crystal  symmetry  system  theory  remark  result  measured
Ag2Fe2Si2O7  Ama2  -  PBE+U  -  lattice constant a 13.88 Å; lattice constant b 9.927 Å; lattice constant c 5.167 Å  -
B4NPAs2  R3m  -  r²SCAN  -  volume 11 Å³/atom  -
Sc2Nb2CN3  R-3m  -  PET-MAD-S 1.6 (machine-learned potential)  -  lowest optical phonon at the zone centre (negative if imaginary) 123.5 cm⁻¹  -
silicon carbide (SiC)  P-6m2  -  PBE  -  density 3.643 g/cm³; mean distance to the nearest neighbour 2.095 Å; lattice constant a 2.867 Å; lattice constant c 2.567 Å; shortest distance from Si to another atom 2.095 Å  SiC (4H, P63mc): density = 3.208 g/cm³ (288 K)
SnSi7  Pm  -1.5% biaxial strain in the (001) plane  PBE  -  computed band gap 0.2 eV  -
silver fluoride (AgF)  Pm-3m  -1% biaxial strain in the (001) plane  LDA  -  energy relative to the unstrained cell 0.994 meV/atom; mean in-plane stress, positive in tension -1.284 GPa  -
Mo4S7Se  Cm  +1% uniaxial strain along [010]  GFN1-xTB (tight binding)  doubtful: it relaxed to a cell whose proportions differ from the given one's by over 8%  computed smallest direct gap 1.071 eV  -
Al4AsP3  P-43m  +0.75% biaxial strain in the (111) plane  PBEsol  -  volume 21 Å³/atom  -